DFT results

Q: What does rev-vdW-DF2 give for BuSH adsorbed on bare C54-TiSi2(001) (coverage 0.64 per nm², intact) (remark: not checked against measurements; the thin slab distorts; the surface is metastable, as it has a lower form)?
A: The binding energy to the surface (negative if bound) is -1.39 eV.

Q: What does r2SCAN+rVV10 give for adsorbed H2Se on amorphous SiO2 at an OH coverage of 4.1 groups per nm² (molecular adsorption, coverage 0.69 nm⁻²) (remark: this method missed its lab check; one small patch, and a learned potential made the glass; the surface is metastable, as it has a lower form)?
A: The binding energy to the surface (negative if bound) is -0.50 eV.

Q: What does HSE06-D3//r2SCAN+rVV10 give for NH3 adsorbed on AlN(10-10) with one OH on each top Al and one H on each top N (molecular adsorption, coverage 1.08 nm⁻²) (remark: not checked against measurements; the surface is metastable, as it has a lower form)?
A: The binding energy to the surface (negative if bound) is -0.49 eV.

Task: estimate the RPBE-D3//r2SCAN+rVV10 result for CO/monolayer WS2, freestanding (molecular adsorption, coverage 0.72 nm⁻²) (remark: not checked against measurements).
Answer: binding energy to the surface (negative if bound) -0.14 eV

Q: What does rev-vdW-DF2 give for HfCp(NMe2)3 adsorbed on bare β-Mo2N(001) (molecular adsorption, coverage 0.69 nm⁻²) (remark: the same calculation in r2SCAN+rVV10 missed its lab check; the surface is metastable, as it has a lower form)?
A: The binding energy to the surface (negative if bound) is -2.75 eV.

Task: estimate the r2SCAN+rVV10 in VASP result for EtSH adsorbed on bare α-Al2O3(0001) (coverage 0.73 per nm², intact) (remark: not checked against measurements).
Answer: binding energy to the surface (negative if bound) -1.45 eV

Q: What does rev-vdW-DF2//r2SCAN+rVV10 give for MoO2Cl2 on the hydroxylated (0001) surface of hexagonal La2O3 carrying 10.0 OH groups per nm² (molecular adsorption, coverage 0.83 nm⁻²) (remark: not checked against measurements; partly dissociated, with a bond stretched by over 18%; one of several forms of this termination; the surface is metastable, as it has a lower form; a bond of the surface opens)?
A: The binding energy to the surface (negative if bound) is -2.77 eV.

Task: estimate the ωB97M-V//r2SCAN+rVV10 result for HF adsorbed on bare diamond(100), with symmetric dimers (2×1) (coverage 0.99 per nm², intact) (remark: the same calculation in r2SCAN+rVV10 missed its lab check).
Answer: binding energy to the surface (negative if bound) -0.18 eV

Q: What does r2SCAN+rVV10 give for trisilylamine adsorbed on a free monolayer of h-BN (molecular adsorption, coverage 0.74 nm⁻²) (remark: not checked against measurements)?
A: The binding energy to the surface (negative if bound) is -0.48 eV.

Task: estimate the r2SCAN+rVV10//rev-vdW-DF2 result for SiH3Br adsorbed on the W(110) surface (remark: the same calculation in rev-vdW-DF2 missed its lab check; some starts fell apart, so it may be short-lived).
Answer: ΔE_ads (negative for stable adsorption) -3.25 eV and formation energy w.r.t. SiH4(g) + HBr(g) + H2(g) -4.02 eV

Q: What does r2SCAN+rVV10//rev-vdW-DF2 give for Al(Me-amd)Cl2 adsorbed on Al-terminated θ-CuAl2(001) (Me-amd: N,N'-dimethylacetamidinate) (remark: the same calculation in rev-vdW-DF2 missed its lab check)?
A: The ΔE_ads (negative for stable adsorption) is -2.00 eV and the formation energy relative to Al(s), CH4(g), NH3(g), HCl(g) and H2(g) is -0.61 eV.

Task: estimate the HSE06-D3//r2SCAN+rVV10 result for NH2 adsorbed on aminated monoclinic HfO2(001), with 3.8 bridging NH2 and 3.8 bridging OH per nm² (coverage 0.95 per nm², intact) (remark: not checked against measurements; the surface is metastable, as it has a lower form).
Answer: binding energy to the surface (negative if bound) -0.89 eV

Task: estimate the RPA+rSE@PBEsol//r2SCAN+rVV10 result for ZnEt2 adsorbed on hydroxylated monoclinic ZrO2(-111), with 4.5 bridging OH per nm² (molecular adsorption, coverage 0.75 nm⁻²) (remark: not checked against measurements; a bond of the surface opens).
Answer: binding energy to the surface (negative if bound) -1.46 eV

Task: estimate the vdW-DF2 result for TaCl5 adsorbed on TiN(111), with a full layer of O in the places of the next N (coverage 1.08 per nm², intact) (remark: not checked against measurements; an idealized termination).
Answer: binding energy to the surface (negative if bound) -0.48 eV

Q: What does rev-vdW-DF2 give for atomic I adsorbed on Si-terminated CoSi2(111) precovered with 6.3 I per nm² (supercell area of 1.12 nm²) (remark: this method missed its lab check on clean surfaces)?
A: The ΔE_ads (negative for stable adsorption) is -1.90 eV and the shift in adsorption energy vs. the clean surface (positive if weaker) is 0.61 eV.

Q: What does ωB97M-V//r2SCAN+rVV10 give for a substrate-free MoS2 monolayer with sulfur vacancies on 1/16 of its top-face S sites and adsorbed C2H6 (molecular adsorption, coverage 0.72 nm⁻²) (remark: not checked against measurements)?
A: The binding energy to the surface (negative if bound) is -0.30 eV.

Task: estimate the r2SCAN+rVV10 in VASP result for Cl2 on the rutile TiO2 (110) surface, bare (molecular adsorption, coverage 0.87 nm⁻²) (remark: not checked against measurements; depends on the slab's thickness).
Answer: binding energy to the surface (negative if bound) -0.58 eV

Task: estimate the optB88-vdW//rev-vdW-DF2 result for (CH3)3CNH2 on acac-precovered Ru(0001) (2.5 acac/nm²) (1.59 nm² cell, acac: acetylacetonate) (remark: the same calculation in rev-vdW-DF2 missed its lab check on clean surfaces).
Answer: ΔE_ads (negative for stable adsorption) -1.03 eV

Task: estimate the ωB97M-V//r2SCAN+rVV10 result for Ge(100)-(2×1) with one Cl on each dimer atom and adsorbed HfCl4 (molecular adsorption, coverage 0.78 nm⁻²) (remark: not checked against measurements).
Answer: binding energy to the surface (negative if bound) -0.56 eV

Q: What does RPBE-D3//r2SCAN+rVV10 give for NbCl5 on a clean silicon (100) surface, p(2×2) reconstruction with asymmetric (buckled) dimers (molecular adsorption, coverage 0.85 nm⁻²) (remark: the same calculation in r2SCAN+rVV10 missed its lab check; the gap nearly closes, so it's sensitive to the cell and method; at best metastable, as a reacted form is lower in r2SCAN+rVV10)?
A: The binding energy to the surface (negative if bound) is -1.71 eV.

Task: estimate the rev-vdW-DF2 result for HF on the Al-terminated (110) surface of Al3Ti (remark: this method missed its lab check).
Answer: ΔE_ads (negative for stable adsorption) -0.26 eV

Task: estimate the RPBE-D3//r2SCAN+rVV10 result for ClF3 on 4H-polytype SiC(0001) whose top Si atoms each carry one H (molecular adsorption, coverage 1.02 nm⁻²) (remark: not checked against measurements; at best metastable, as a reacted form is lower in r2SCAN+rVV10).
Answer: binding energy to the surface (negative if bound) -0.24 eV

Task: estimate the rev-vdW-DF2 result for py adsorbed on a clean molybdenum (110) surface (py = pyridine) (molecular adsorption, coverage 0.89 nm⁻²) (remark: the same calculation in r2SCAN+rVV10 missed its lab check).
Answer: binding energy to the surface (negative if bound) -2.86 eV

Task: estimate the r2SCAN+rVV10 result for SiH4 adsorbed on GaN(0001), with OH on three in four of the top Ga atoms and H2O on the rest (coverage 0.95 per nm², intact) (remark: not checked against measurements; the slab has an unscreened polarization field; the surface is metastable, as it has a lower form; at best metastable, as a reacted form is lower in r2SCAN+rVV10).
Answer: binding energy to the surface (negative if bound) -0.21 eV

Q: What does RPBE-D3//r2SCAN+rVV10 give for H adsorbed on the clean a-InGaZnO4 surface (θ = 0.86 nm⁻²) (remark: not checked against measurements; a self-trapped state could be lower; the gap nearly closes, so it's sensitive to the cell and method; one small patch, and a learned potential made the glass)?
A: The binding energy to the surface (negative if bound) is -2.88 eV and the energy of adsorption from half an isolated H2 molecule is -0.59 eV.

Task: estimate the rev-vdW-DF2 result for the Rh(211) surface with adsorbed Rh(acac)3 (acac: acetylacetonate) (remark: this method missed its lab check).
Answer: ΔE_ads (negative for stable adsorption) -2.83 eV and E_f (vs. Rh(s), CH4(g), H2O(g), H2(g)) 13.89 eV

Task: estimate the r2SCAN+rVV10//rev-vdW-DF2 result for AlH2(CH3) on the Al/Ni-terminated (110) surface of NiAl (remark: the same calculation in rev-vdW-DF2 missed its lab check).
Answer: ΔE_ads (negative for stable adsorption) -2.56 eV and formation energy, ΔE_form, using solid Al, CH4 gas and H2 gas as references -0.81 eV

Task: estimate the optB88-vdW//rev-vdW-DF2 result for CO2 on the Al-terminated (110) surface of Al3Ta (remark: the same calculation in rev-vdW-DF2 missed its lab check).
Answer: ΔE_ads (negative for stable adsorption) -1.03 eV and formation energy w.r.t. H2O(g) + CH4(g) + H2(g) 0.84 eV

Q: What does rev-vdW-DF2//r2SCAN+rVV10 give for atomic H adsorbed on fluorinated bixbyite In2O3(111), with 3.4 bridging F per nm² (θ = 0.56 nm⁻²) (remark: not checked against measurements; a self-trapped state could be lower; the gap nearly closes, so it's sensitive to the cell and method)?
A: The binding energy to the surface (negative if bound) is -3.32 eV and the energy of adsorption from half an isolated H2 molecule is -0.89 eV.

Task: estimate the optB88-vdW//rev-vdW-DF2 result for CH3CHCH2 adsorbed on Ir(211) already carrying 3.7 O adatoms per square nanometre (supercell area of 1.09 nm²) (remark: the same calculation in rev-vdW-DF2 missed its lab check on clean surfaces).
Answer: ΔE_ads (negative for stable adsorption) -1.31 eV and shift in adsorption energy vs. the clean surface (positive if weaker) 0.65 eV

Task: estimate the ωB97M-V//r2SCAN+rVV10 result for adsorbed W(CO)6 on β-Si3N4(0001) with surface densities of 6.0 nm⁻² NH2 and 6.0 nm⁻² NH (molecular adsorption, coverage 0.67 nm⁻²) (remark: not checked against measurements; at best metastable, as a reacted form is lower in r2SCAN+rVV10).
Answer: binding energy to the surface (negative if bound) -0.45 eV

Q: What does optB88-vdW//rev-vdW-DF2 give for CH3NCHC(CH2)OH adsorbed on Ni-terminated δ-Ni2Si(100) (axes b < a < c) (remark: the same calculation in rev-vdW-DF2 missed its lab check)?
A: The ΔE_ads (negative for stable adsorption) is -2.03 eV and the formation energy w.r.t. CH4(g) + H2O(g) + NH3(g) + H2(g) is 3.71 eV.